At the GGA-PBE level, Hf3ZrSi2N2 (Pm) shows a density of states N(E) averaged over approximately E_F ± 0.4 eV of 0.382 states/eV per atom.
According to DFT-LDA, a nanosheet of ScBiSe2Te has a ΔH_f of -0.84 eV/atom.
At the r2SCAN+rVV10 level, a sheet of CrPCl (remark: doubtful) shows an electron affinity of 5.63 eV.
At the revPBE level, a nanosheet of MoSeTe (bilayer, 180° twist, Te above a hollow site) (remark: doubtful) shows an ionization energy of 5.40 eV.
According to SevenNet-0 (machine-learned potential), Hg2Zn2SeSTe2 (P3m1) (1 + 1 superlattice) has an isotropic shear modulus μ (Hill approximation) of 12.82 GPa, a Young's modulus (Voigt–Reuss–Hill average) of 35.00 GPa, a single-crystal elastic constant C11 of 60.03 GPa, a single-crystal elastic constant C12 of 36.59 GPa, a single-crystal elastic constant C13 of 31.47 GPa and a single-crystal elastic constant C33 of 70.90 GPa.
At the HSE level, a nanosheet of MoTe2 (parallel bilayer, Te-on-Te stacking) shows an electron affinity of 3.62 eV.
According to HSE, a nanosheet of BiSbSTe2 (two monolayers in the same orientation, tellurium above antimony) (remark: doubtful) has an ionization energy of 6.38 eV.
At the GGA-PBEsol level, orthorhombic InAlSbP (No. 25) shows a ΔH_f of -0.18 eV/atom.
According to PW91, tetragonal Ca4AsPO (No. 123) (2:2 superlattice) has a direction-averaged hole mass m_h (harmonic mean) of 0.364 m_e.
According to MACE-MPA-0 (machine-learned potential), trigonal Mg3AsP (No. 164) (2:2 superlattice) has a single-crystal elastic constant C44 of 21.16 GPa, a ν_H of 0.387, a polycrystalline longitudinal sound velocity of 5.211 km s⁻¹, an aggregate shear-wave velocity V_S of 2.236 km s⁻¹ and a Θ_D (elastic) of 273.6 K.
According to DFT-LDA, orthorhombic Nb2MoWS2Se6 (No. 25) (1:1 superlattice) has a density of states N(E) averaged over approximately E_F ± 0.4 eV of 0.453 states/eV per atom.
According to PBE+D3(BJ), a nanosheet of In2TeSe (two monolayers in the same orientation, selenium above tellurium) (remark: doubtful) has an ionization energy of 5.02 eV.
At the PET-OMAD-S (machine-learned potential) level, hexagonal Ba2AgAuBi2 (No. 187) (1:1 superlattice) shows an incompressibility of 39 GPa.
According to PBE+D3(BJ), a nanosheet of InScSTe2 (remark: doubtful) has an electron affinity of 4.63 eV.
According to GGA-PBEsol, TiGeO4 (Pmma) (2 + 2 superlattice) has a one-third of the trace of the high-frequency dielectric tensor of 5.318 and a polarization-averaged long-wavelength refractive index of 2.306.
According to PBE+D3(BJ), a nanosheet of TaSTe (two monolayers in the same orientation, sulfur above tantalum) has a density of states N(E) averaged over approximately E_F ± 0.2 eV of 0.750 states/eV per atom and an interlayer binding energy of the bilayer of 0.598 J m⁻².